Calculated properties

hexagonal Si<sub>3</sub>Ti<sub>5</sub> (#193), antimony hopping between interstitial positions
functional: r²SCAN
magnetic moment of Sb in the lowest-energy state: 0 μB
relaxation volume in the lowest-energy state: 21.5 Å3
shortest Sb–Ti interatomic distance in the most stable configuration: 2.69 angstrom
shortest Sb–Si interatomic distance in the most stable configuration: 3.04 angstrom